Relaxed structures from a DFT study of interstitial C at the coincidence interface of B20 CoSi(001) with N-terminated TiN(111)

They can include metastable forms and reference structures, such as a clean host or a free molecule. Learned potentials proposed many of the starting structures, and made any amorphous part.

A slab (CCo72N60Si72Ti45, net moment 1.4 μB), relaxed in r2SCAN with the first 54 atoms held:
250
Lattice="8.7644 0 0 -4.3822 13.1466 0 0 0 33.54" pbc="T T F"
Ti 0.09 1.75 12.358
Ti 4.493 4.379 12.439
Ti 5.977 6.956 12.363
Ti 0.124 12.297 12.391
Ti 3.074 1.722 12.526
Ti 6.015 1.684 12.485
Ti -1.369 4.309 12.524
Ti 1.597 4.384 12.499
Ti 3.064 6.923 12.493
Ti 0.034 7.047 12.517
Ti 1.582 9.596 12.526
Ti 4.477 9.56 12.533
Ti -2.784 12.291 12.535
Ti -1.312 9.662 12.608
Ti 3.059 12.15 12.653
N 1.532 2.603 13.435
N 5.948 5.239 13.408
N 1.576 13.132 13.424
N 3.077 0.031 13.474
N 4.574 2.638 13.506
N 7.462 2.602 13.509
N 3.011 5.203 13.504
N 0.084 5.272 13.478
N 4.559 7.703 13.53
N 0.142 0.105 13.58
N -1.406 7.953 13.558
N 3.033 10.432 13.644
N 0.186 10.664 13.57
N 1.567 7.877 13.677
N -2.846 10.471 13.704
Co 2.188 0.262 15.104
Si 5.294 2.733 15.118
Si 1.304 2.799 15.143
Si 5.327 7.133 15.095
Co -2.133 9.058 15.113
Co 2.132 9.245 15.105
Si 0.887 11.247 15.142
Co 6.234 0.248 15.21
Si -0.209 4.94 15.222
Co 2.172 4.979 15.244
Co 6.237 5.01 15.233
Si 1.281 7.085 15.272
Si -3.098 11.272 15.275
Si 8.546 0.301 15.36
Co 7.627 2.656 15.5
Co 3.392 11.308 16.004
Si 4.17 0.264 16.083
Si 4.188 4.735 16.123
Si -0.113 9.065 16.114
Si 4.215 9.076 16.132
Co -0.956 6.961 16.166
Co 3.294 2.582 16.253
Co 3.347 6.999 16.317
Co -1.056 11.274 16.318
N 0.122 0.02 6.531
N 3.042 0.025 6.529
N 5.964 0.024 6.524
N 1.582 2.661 6.504
N 4.502 2.661 6.503
N 7.426 2.661 6.5
N 0.123 5.304 6.514
N 3.039 5.303 6.512
N 5.963 5.305 6.503
N -1.339 7.934 6.531
N 1.583 7.93 6.54
N 4.499 7.933 6.536
N -2.802 10.549 6.549
N 0.122 10.548 6.544
N 3.043 10.546 6.552
Ti 1.579 0.945 7.275
Ti 4.505 0.943 7.272
Ti 7.427 0.945 7.271
Ti 0.122 3.581 7.26
Ti 3.042 3.582 7.263
Ti 5.963 3.582 7.252
Ti -1.34 6.211 7.279
Ti 1.58 6.209 7.294
Ti 4.503 6.207 7.279
Ti -2.804 8.829 7.312
Ti 0.122 8.829 7.309
Ti 3.042 8.831 7.323
Ti -1.34 11.455 7.306
Ti 1.583 11.458 7.309
Ti 4.502 11.454 7.323
N 0.121 1.744 8.816
N 3.042 1.745 8.82
N 5.964 1.741 8.814
N -1.342 4.372 8.8
N 1.583 4.37 8.813
N 4.5 4.379 8.802
N 0.119 7.014 8.837
N 3.034 7.011 8.837
N 5.969 7.016 8.82
N 0.123 12.251 8.841
N 3.046 12.251 8.844
N -1.337 9.64 8.859
N 1.577 9.632 8.869
N 4.504 9.639 8.858
N -2.802 12.255 8.854
Ti 3.027 -0.001 9.935
Ti 1.578 2.637 9.912
Ti 4.504 2.636 9.935
Ti 7.42 2.665 9.882
Ti 3.038 5.276 9.928
Ti 5.96 5.293 9.919
Ti 1.61 13.14 9.945
Ti 0.119 5.291 9.973
Ti -1.337 7.916 9.954
Ti 1.584 7.895 10.007
Ti 4.485 7.901 9.986
Ti -2.807 10.495 10.02
Ti 0.127 10.52 9.97
Ti 3.053 10.496 10.022
Ti -4.267 13.119 9.984
N 0.106 3.502 11.142
N 5.969 3.494 11.139
N 1.592 0.863 11.187
N 4.505 0.898 11.166
N 7.428 0.864 11.156
N 3.038 3.496 11.169
N -1.326 6.144 11.161
N 1.559 6.131 11.203
N 4.488 6.108 11.163
N -2.799 8.778 11.224
N 0.11 8.78 11.246
N -1.351 11.396 11.216
N 1.608 11.383 11.21
N 3.036 8.729 11.258
N 4.5 11.37 11.272
Co 1.008 1.595 17.075
Co 5.559 1.698 17.279
Si 6.507 3.893 17.303
Si 1.961 3.915 17.409
Co 1.144 6.014 17.411
Si -2.33 8.252 17.447
Co -3.234 10.378 17.393
Co 1.186 10.421 17.411
Si 2.045 12.641 17.379
Si -2.401 12.691 17.402
Co 5.551 6.048 17.462
Si 2.023 8.307 17.491
Si 7.75 1.698 18.058
Si -0.956 6.026 18.234
Si 3.409 1.667 18.254
Co 4.329 3.823 18.328
Si 3.413 6.059 18.332
Si -0.957 10.434 18.34
Si 3.385 10.482 18.253
Co -0.092 12.605 18.33
Co 4.275 12.583 18.303
Co -0.115 3.784 18.352
Co -0.089 8.188 18.355
Co 4.299 8.218 18.37
Co 6.479 0.381 19.536
Co 2.059 0.376 19.561
Si 1.2 2.481 19.604
Si 5.62 2.486 19.589
Co 2.076 4.727 19.588
Co 6.48 4.727 19.56
Co -2.299 9.121 19.616
Co 2.08 9.136 19.626
Si -3.175 11.274 19.643
Si 1.218 11.284 19.645
Si 1.215 6.872 19.669
Si 5.612 6.881 19.674
Si 4.224 0.323 20.444
Si 8.595 0.329 20.423
Co 3.345 2.548 20.474
Co 7.722 2.562 20.484
Si -0.152 4.689 20.467
Si 4.233 4.685 20.467
Co -1.024 6.918 20.534
Co 3.355 6.927 20.533
Si -0.159 9.066 20.491
Si 4.219 9.085 20.485
Co -1.028 11.321 20.519
Co 3.352 11.324 20.502
Co 1.159 1.637 21.767
Co 5.555 1.635 21.757
Si 2.034 3.864 21.83
Si 6.426 3.869 21.846
Co 1.161 6.008 21.81
Co 5.555 6.005 21.802
Co -3.219 10.402 21.79
Co 1.157 10.405 21.79
Si -2.354 12.648 21.818
Si 2.037 12.65 21.816
Si -2.348 8.253 21.855
Si 2.029 8.252 21.854
Si 3.412 1.683 22.622
Si 7.79 1.68 22.629
Si 3.398 10.452 22.645
Co -0.107 3.821 22.714
Co 4.281 3.823 22.701
Si -0.971 6.057 22.685
Si 3.413 6.062 22.66
Co -0.116 8.197 22.735
Co 4.274 8.211 22.719
Si -0.982 10.451 22.654
Co -0.105 12.596 22.686
Co 4.27 12.596 22.681
Co 2.101 0.375 23.957
Co 6.482 0.37 23.967
Si 1.216 2.507 24.032
Si 5.597 2.506 24.038
Co 2.109 4.745 23.976
Co 6.489 4.749 24.008
Co -2.297 9.14 24.006
Co 2.082 9.137 23.986
Si -3.176 11.296 24.023
Si 1.204 11.285 24.045
Si 1.205 6.88 24.066
Si 5.593 6.89 24.067
Si 4.224 0.314 24.845
Si 8.607 0.3 24.843
Co 3.356 2.529 24.848
Co 7.728 2.526 24.866
Si -0.152 4.67 24.889
Si 4.226 4.68 24.866
Co 3.342 6.92 24.886
Si -0.154 9.092 24.852
Si 4.193 9.087 24.859
Co -1.04 11.324 24.86
Co 3.335 11.306 24.874
Co -1.024 6.892 24.984
Co 1.202 1.594 26.123
Co 5.588 1.595 26.138
Co -3.233 10.448 26.141
Co 1.255 5.946 26.157
Co 5.555 6.002 26.193
Co 1.188 10.371 26.161
Si -2.361 8.476 26.293
Si 2.117 3.789 26.401
Si 6.487 3.793 26.442
Si 2.053 8.223 26.418
Si -2.301 12.632 26.419
Si 2.072 12.603 26.419
Si 3.442 1.616 27.024
Si 7.805 1.563 27.02
Co -0.071 3.655 27.004
Co 4.284 3.769 26.985
Si 3.422 5.967 27.049
C -1.739 6.969 27.05
Co -0.145 8.197 26.977
Co 4.225 8.175 26.986
Si -0.95 10.459 27.048
Co -0.116 12.581 26.982
Co 4.258 12.553 26.986
Si 3.411 10.402 27.055
Si -0.535 5.729 27.42

A slab (CCo72N60Si72Ti45, net moment 2.1 μB), relaxed in r2SCAN with the first 54 atoms held:
250
Lattice="8.7644 0 0 -4.3822 13.1466 0 0 0 33.54" pbc="T T F"
Ti 0.09 1.75 12.358
Ti 4.493 4.379 12.439
Ti 5.977 6.956 12.363
Ti 0.124 12.297 12.391
Ti 3.074 1.722 12.526
Ti 6.015 1.684 12.485
Ti -1.369 4.309 12.524
Ti 1.597 4.384 12.499
Ti 3.064 6.923 12.493
Ti 0.034 7.047 12.517
Ti 1.582 9.596 12.526
Ti 4.477 9.56 12.533
Ti -2.784 12.291 12.535
Ti -1.312 9.662 12.608
Ti 3.059 12.15 12.653
N 1.532 2.603 13.435
N 5.948 5.239 13.408
N 1.576 13.132 13.424
N 3.077 0.031 13.474
N 4.574 2.638 13.506
N 7.462 2.602 13.509
N 3.011 5.203 13.504
N 0.084 5.272 13.478
N 4.559 7.703 13.53
N 0.142 0.105 13.58
N -1.406 7.953 13.558
N 3.033 10.432 13.644
N 0.186 10.664 13.57
N 1.567 7.877 13.677
N -2.846 10.471 13.704
Co 2.188 0.262 15.104
Si 5.294 2.733 15.118
Si 1.304 2.799 15.143
Si 5.327 7.133 15.095
Co -2.133 9.058 15.113
Co 2.132 9.245 15.105
Si 0.887 11.247 15.142
Co 6.234 0.248 15.21
Si -0.209 4.94 15.222
Co 2.172 4.979 15.244
Co 6.237 5.01 15.233
Si 1.281 7.085 15.272
Si -3.098 11.272 15.275
Si 8.546 0.301 15.36
Co 7.627 2.656 15.5
Co 3.392 11.308 16.004
Si 4.17 0.264 16.083
Si 4.188 4.735 16.123
Si -0.113 9.065 16.114
Si 4.215 9.076 16.132
Co -0.956 6.961 16.166
Co 3.294 2.582 16.253
Co 3.347 6.999 16.317
Co -1.056 11.274 16.318
C 0.122 2.487 5.968
N 1.337 2.577 6.208
N 7.672 2.577 6.2
N 3.025 0.005 6.539
N 5.983 0.004 6.538
N 4.502 2.658 6.489
N 3.031 5.247 6.506
N 5.97 5.248 6.5
N -1.336 7.904 6.518
N 1.58 7.899 6.527
N 4.5 7.892 6.526
N -2.793 10.507 6.53
N 0.122 10.514 6.521
N 3.035 10.503 6.533
N 0.123 5.259 6.608
N -4.259 13.109 6.567
Ti 4.506 0.918 7.29
Ti 3.081 3.596 7.311
Ti 5.919 3.597 7.313
Ti -1.356 6.225 7.316
Ti 1.596 6.226 7.334
Ti 4.502 6.184 7.288
Ti -2.806 8.795 7.317
Ti 0.122 8.804 7.32
Ti 3.044 8.797 7.327
Ti -1.333 11.393 7.315
Ti 1.577 11.396 7.316
Ti 4.503 11.363 7.341
Ti 1.591 0.741 7.441
Ti 7.418 0.739 7.446
Ti 0.123 3.758 7.664
N 4.501 4.352 8.703
N 3.026 1.746 8.762
N 5.98 1.744 8.755
N 0.119 1.752 8.802
N -1.366 4.367 8.787
N 1.606 4.365 8.798
N 0.119 7.014 8.832
N 3.033 6.994 8.808
N 5.971 6.996 8.793
N -1.335 9.636 8.828
N 1.577 9.63 8.84
N 4.504 9.632 8.829
N 0.123 12.239 8.825
N -2.801 12.258 8.804
N 3.047 12.253 8.797
Ti 3.029 5.229 9.932
Ti 5.971 5.248 9.918
Ti 1.583 2.566 9.98
Ti 4.502 2.57 9.95
Ti 7.413 2.594 9.959
Ti 0.116 5.276 10.024
Ti -1.337 7.92 9.961
Ti 1.587 7.891 10.011
Ti 4.483 7.891 9.986
Ti -2.801 10.508 10.016
Ti 0.125 10.519 9.977
Ti 3.049 10.512 10.009
Ti -4.265 13.118 10.031
Ti -1.332 13.133 9.965
Ti 1.585 13.131 9.974
N 5.963 3.485 11.141
N 1.6 0.849 11.204
N 7.419 0.848 11.168
N 4.505 0.888 11.178
N 0.106 3.502 11.157
N 3.042 3.489 11.171
N -1.335 6.148 11.174
N 1.57 6.14 11.215
N 4.489 6.109 11.158
N 3.038 8.73 11.249
N -2.8 8.776 11.213
N 0.109 8.78 11.24
N -1.352 11.381 11.218
N 1.609 11.371 11.212
N 4.499 11.361 11.269
Co 1.007 1.595 17.077
Co 5.559 1.696 17.278
Si 6.506 3.892 17.303
Si 1.959 3.913 17.408
Co 1.144 6.013 17.409
Si -2.33 8.254 17.446
Co -3.236 10.381 17.395
Co 1.185 10.421 17.412
Si 2.046 12.64 17.382
Si -2.402 12.691 17.405
Co 5.55 6.048 17.46
Si 2.023 8.307 17.49
Si 7.748 1.695 18.06
Si -0.957 6.025 18.232
Si 3.407 1.666 18.255
Co 4.329 3.82 18.327
Si 3.412 6.057 18.331
Si -0.956 10.438 18.341
Si 3.385 10.483 18.255
Co -0.092 12.607 18.332
Co 4.274 12.583 18.308
Co -0.116 3.781 18.35
Co -0.088 8.19 18.352
Co 4.299 8.219 18.368
Co 6.479 0.38 19.542
Co 2.059 0.376 19.566
Si 1.198 2.479 19.608
Si 5.617 2.482 19.592
Co 2.075 4.723 19.586
Co 6.478 4.723 19.555
Co -2.3 9.123 19.611
Co 2.081 9.14 19.622
Si -3.174 11.276 19.648
Si 1.218 11.287 19.648
Si 1.215 6.873 19.664
Si 5.609 6.88 19.668
Si 8.595 0.328 20.431
Si 4.222 0.321 20.45
Co 3.342 2.544 20.479
Co 7.72 2.559 20.487
Si -0.153 4.686 20.462
Si 4.227 4.68 20.464
Co -1.027 6.919 20.52
Co 3.353 6.928 20.528
Si -0.158 9.07 20.487
Si 4.22 9.086 20.484
Co -1.029 11.324 20.523
Co 3.352 11.327 20.51
Co 1.156 1.632 21.776
Co 5.549 1.632 21.765
Si 2.031 3.863 21.833
Si 6.419 3.864 21.84
Co 1.161 6.008 21.799
Co 5.545 6.001 21.789
Si -2.346 8.254 21.848
Co -3.223 10.402 21.793
Co 1.158 10.406 21.793
Si -2.355 12.644 21.832
Si 2.037 12.649 21.827
Si 2.034 8.256 21.85
Si 3.405 1.682 22.636
Si 7.786 1.681 22.639
Co -0.109 3.821 22.705
Co 4.273 3.82 22.699
Si -0.976 6.059 22.656
Si 3.407 6.059 22.657
Co -0.108 8.208 22.715
Co 4.274 8.208 22.713
Si -0.98 10.451 22.658
Si 3.403 10.453 22.654
Co -0.107 12.596 22.698
Co 4.273 12.597 22.699
Co 2.093 0.373 23.975
Co 6.475 0.372 23.977
Si 1.202 2.507 24.047
Si 5.584 2.506 24.044
Co 2.093 4.748 23.98
Co 6.475 4.75 23.982
Co -2.289 9.136 23.987
Co 2.092 9.139 23.986
Si 1.204 6.889 24.056
Si 5.586 6.89 24.055
Si -3.181 11.277 24.052
Si 1.202 11.28 24.052
Si 4.218 0.308 24.861
Si 8.599 0.308 24.861
Co 3.337 2.533 24.869
Co 7.718 2.533 24.871
Si -0.163 4.686 24.866
Si 4.22 4.685 24.864
Co -1.045 6.914 24.879
Co 3.338 6.914 24.878
Si -0.164 9.072 24.871
Si 4.218 9.071 24.869
Co -1.046 11.302 24.875
Co 3.337 11.301 24.875
Co 1.197 1.602 26.149
Co 5.579 1.602 26.149
Co 1.197 5.982 26.155
Co 5.579 5.982 26.155
Co -3.186 10.369 26.154
Co 1.196 10.369 26.154
Si 2.069 3.835 26.415
Si 6.451 3.836 26.415
Si -2.315 8.221 26.417
Si 2.067 8.22 26.418
Si -2.315 12.604 26.416
Si 2.068 12.605 26.414
Si 3.437 1.605 27.033
Si 7.819 1.604 27.034
Co -0.125 3.776 26.99
Co 4.257 3.776 26.989
Si -0.945 5.984 27.039
Si 3.437 5.984 27.038
Co -0.127 8.16 26.993
Co 4.255 8.16 26.993
Si -0.946 10.37 27.039
Si 3.436 10.37 27.038
Co -0.126 12.544 26.988
Co 4.255 12.544 26.989

A slab (CCo72N60Si72Ti45, net moment 2 μB), relaxed in r2SCAN with the first 54 atoms held:
250
Lattice="8.7644 0 0 -4.3822 13.1466 0 0 0 33.54" pbc="T T F"
Ti 0.09 1.75 12.358
Ti 4.493 4.379 12.439
Ti 5.977 6.956 12.363
Ti 0.124 12.297 12.391
Ti 3.074 1.722 12.526
Ti 6.015 1.684 12.485
Ti -1.369 4.309 12.524
Ti 1.597 4.384 12.499
Ti 3.064 6.923 12.493
Ti 0.034 7.047 12.517
Ti 1.582 9.596 12.526
Ti 4.477 9.56 12.533
Ti -2.784 12.291 12.535
Ti -1.312 9.662 12.608
Ti 3.059 12.15 12.653
N 1.532 2.603 13.435
N 5.948 5.239 13.408
N 1.576 13.132 13.424
N 3.077 0.031 13.474
N 4.574 2.638 13.506
N 7.462 2.602 13.509
N 3.011 5.203 13.504
N 0.084 5.272 13.478
N 4.559 7.703 13.53
N 0.142 0.105 13.58
N -1.406 7.953 13.558
N 3.033 10.432 13.644
N 0.186 10.664 13.57
N 1.567 7.877 13.677
N -2.846 10.471 13.704
Co 2.188 0.262 15.104
Si 5.294 2.733 15.118
Si 1.304 2.799 15.143
Si 5.327 7.133 15.095
Co -2.133 9.058 15.113
Co 2.132 9.245 15.105
Si 0.887 11.247 15.142
Co 6.234 0.248 15.21
Si -0.209 4.94 15.222
Co 2.172 4.979 15.244
Co 6.237 5.01 15.233
Si 1.281 7.085 15.272
Si -3.098 11.272 15.275
Si 8.546 0.301 15.36
Co 7.627 2.656 15.5
Co 3.392 11.308 16.004
Si 4.17 0.264 16.083
Si 4.188 4.735 16.123
Si -0.113 9.065 16.114
Si 4.215 9.076 16.132
Co -0.956 6.961 16.166
Co 3.294 2.582 16.253
Co 3.347 6.999 16.317
Co -1.056 11.274 16.318
C 4.504 11.427 6.114
N -3.078 10.728 6.416
N 3.322 10.726 6.415
N -4.261 12.794 6.425
N 3.033 0.001 6.502
N 5.974 0 6.502
N 1.571 2.581 6.503
N 4.502 2.634 6.492
N 7.436 2.582 6.497
N 0.123 5.285 6.508
N 3.037 5.28 6.502
N 5.965 5.283 6.494
N 4.5 7.937 6.504
N -1.362 7.969 6.511
N 1.608 7.965 6.519
N 0.124 10.579 6.525
Ti 1.586 0.897 7.293
Ti 4.504 0.948 7.305
Ti 7.423 0.901 7.287
Ti 0.123 3.557 7.267
Ti 3.035 3.554 7.269
Ti 5.968 3.555 7.258
Ti -1.341 6.21 7.269
Ti 1.583 6.208 7.285
Ti 4.502 6.173 7.282
Ti -2.823 8.819 7.286
Ti 0.124 8.846 7.322
Ti 3.066 8.824 7.29
Ti -1.344 11.481 7.304
Ti 1.59 11.484 7.307
Ti 4.506 11.377 8.074
N 0.119 1.685 8.772
N 3.041 1.73 8.762
N 5.966 1.725 8.758
N -1.341 4.357 8.766
N 1.581 4.357 8.777
N 4.5 4.378 8.763
N 0.12 7.021 8.794
N 3.033 7.012 8.788
N 5.969 7.017 8.773
N 1.595 9.649 8.81
N -1.356 9.656 8.797
N 0.123 12.251 8.779
N 4.503 9.593 8.871
N -2.757 12.269 8.885
N 3.001 12.261 8.881
Ti 1.579 2.626 9.919
Ti 4.504 2.619 9.931
Ti 7.419 2.659 9.89
Ti 3.037 5.272 9.917
Ti 5.966 5.297 9.906
Ti -1.323 7.913 9.947
Ti 0.119 5.274 9.97
Ti 1.576 7.885 9.994
Ti 4.485 7.922 9.967
Ti 0.123 10.501 9.965
Ti -1.358 13.132 9.95
Ti 1.611 13.125 9.957
Ti 0.114 0.02 10.082
Ti -2.763 10.474 10.12
Ti 3.013 10.464 10.117
N 0.106 3.507 11.132
N 5.969 3.5 11.124
N -1.328 6.143 11.148
N 1.612 0.879 11.208
N 4.505 0.918 11.17
N 7.406 0.884 11.176
N 3.038 3.499 11.154
N 1.562 6.129 11.189
N 4.488 6.099 11.154
N -2.793 8.755 11.24
N 0.11 8.776 11.232
N -1.331 11.391 11.237
N 1.587 11.38 11.23
N 3.034 8.702 11.273
N 4.5 11.36 11.317
Co 1.008 1.594 17.076
Co 5.558 1.696 17.279
Si 6.506 3.892 17.302
Si 1.959 3.914 17.408
Co 1.144 6.014 17.409
Si -2.33 8.254 17.446
Co -3.236 10.38 17.394
Co 1.185 10.422 17.412
Si 2.045 12.641 17.381
Si -2.401 12.691 17.404
Co 5.55 6.049 17.46
Si 2.024 8.308 17.489
Si 7.749 1.696 18.06
Si -0.957 6.025 18.232
Si 3.408 1.666 18.256
Co 4.329 3.82 18.327
Si 3.412 6.058 18.331
Si -0.956 10.438 18.341
Si 3.385 10.484 18.254
Co -0.092 12.607 18.333
Co 4.275 12.584 18.308
Co -0.115 3.781 18.35
Co -0.088 8.19 18.352
Co 4.299 8.219 18.369
Co 6.48 0.38 19.541
Co 2.06 0.376 19.566
Si 1.199 2.479 19.608
Si 5.617 2.482 19.591
Co 2.076 4.724 19.585
Co 6.479 4.723 19.555
Co -2.299 9.124 19.611
Co 2.082 9.14 19.622
Si -3.173 11.276 19.647
Si 1.219 11.287 19.648
Si 1.216 6.873 19.664
Si 5.61 6.88 19.668
Si 8.596 0.328 20.43
Si 4.223 0.322 20.45
Co 3.343 2.545 20.479
Co 7.721 2.559 20.487
Si -0.153 4.687 20.462
Si 4.228 4.681 20.464
Co -1.026 6.919 20.52
Co 3.354 6.928 20.529
Si -0.158 9.071 20.487
Si 4.22 9.087 20.483
Co -1.028 11.324 20.523
Co 3.353 11.328 20.509
Co 1.157 1.633 21.776
Co 5.55 1.632 21.764
Si 2.032 3.864 21.832
Si 6.42 3.865 21.84
Co 1.162 6.008 21.799
Co 5.546 6.002 21.789
Si -2.345 8.255 21.848
Co -3.222 10.403 21.793
Co 1.159 10.407 21.793
Si -2.354 12.645 21.832
Si 2.038 12.65 21.826
Si 2.035 8.257 21.85
Si 3.406 1.682 22.636
Si 7.787 1.682 22.639
Co -0.108 3.821 22.705
Co 4.274 3.82 22.699
Si -0.974 6.06 22.656
Si 3.408 6.06 22.657
Co -0.107 8.209 22.715
Co 4.276 8.209 22.713
Si -0.978 10.451 22.658
Si 3.404 10.454 22.653
Co -0.105 12.597 22.698
Co 4.274 12.598 22.699
Co 2.094 0.374 23.975
Co 6.476 0.373 23.977
Si 1.203 2.508 24.047
Si 5.586 2.507 24.044
Co 2.095 4.749 23.98
Co 6.476 4.751 23.982
Co -2.288 9.136 23.987
Co 2.094 9.14 23.985
Si 1.205 6.89 24.056
Si 5.587 6.891 24.055
Si -3.18 11.278 24.052
Si 1.203 11.281 24.052
Si 4.219 0.309 24.861
Si 8.601 0.309 24.861
Co 3.339 2.534 24.869
Co 7.719 2.534 24.871
Si -0.162 4.687 24.866
Si 4.221 4.686 24.864
Co -1.043 6.915 24.879
Co 3.339 6.915 24.878
Si -0.163 9.072 24.871
Si 4.22 9.072 24.869
Co -1.044 11.303 24.875
Co 3.339 11.302 24.875
Co 1.198 1.603 26.149
Co 5.58 1.603 26.149
Co 1.198 5.983 26.155
Co 5.58 5.983 26.155
Co -3.185 10.37 26.154
Co 1.197 10.37 26.154
Si 2.07 3.836 26.415
Si 6.452 3.837 26.415
Si -2.314 8.222 26.417
Si 2.069 8.221 26.418
Si -2.313 12.605 26.416
Si 2.069 12.606 26.414
Si 3.438 1.606 27.033
Si 7.82 1.605 27.034
Co -0.124 3.777 26.99
Co 4.258 3.777 26.989
Si -0.944 5.985 27.039
Si 3.439 5.985 27.038
Co -0.125 8.161 26.994
Co 4.257 8.161 26.993
Si -0.945 10.371 27.039
Si 3.437 10.371 27.038
Co -0.125 12.545 26.989
Co 4.257 12.545 26.989
